compound & space group & case & functional & remark & result \\
\hline
Sn$_{2}$Si$_{3}$CGe$_{4}$ & Imm2 & In on the Si site (InSi) (site 3 of 3), 1 in 9 & optB86b-vdW & doubtful: it includes the strain energy of another functional's geometry & substitution energy E$_{sub}$ 0.5 eV \\
GeSi$_{2}$C$_{3}$ & Cm & neutral Si vacancy (VSi) (site 3 of 4), 36-atom cell & GGA-PBEsol & - & electronic density of states near the Fermi level (within about 0.4 eV) 0.242 states/eV per atom \\